Calculated properties

r²SCAN+rVV10+SOC predicts that PbSnMg2S2Se2 (Cm) has an electron effective mass m* of 0.32 m_e. r²SCAN gives LiNaH4O2BrI (Pm) (at p = 2 GPa) (remark: without LO-TO splitting) a maximum zone-center phonon frequency (no LO-TO splitting) of 3546 cm⁻¹. HSE06 predicts that Au2SrBa4S7O (Cm) (-1.5% biaxial strain parallel to (100)) (remark: without LO-TO splitting) has a maximum zone-center phonon frequency (no LO-TO splitting) of 488 cm⁻¹. HSE06 gives ZrVSb (I4/mmm) a heat of formation of -0.62 eV atom⁻¹. r²SCAN gives NaLaBaS3 (Cmcm) a hole eff. mass (directional harmonic avg.) of 1.191 m_e and a highest Gamma-point phonon wavenumber of the calculated cell of 305.3 cm⁻¹. GAM gives H4SnNI3 (R3) a bulk modulus K of 9 GPa. r²SCAN+D3(BJ) predicts that GaPS2Se2 (C2) (remark: without LO-TO splitting) has a maximum zone-center phonon frequency (no LO-TO splitting) of 536 cm⁻¹. MACE-MPA-0 (machine-learned potential) predicts that AlIn3Sb2As2 (R3m) (+2.4% biaxial strain parallel to (0001)) (remark: without LO-TO splitting) has a maximum zone-center phonon frequency (no LO-TO splitting) of 299 cm⁻¹.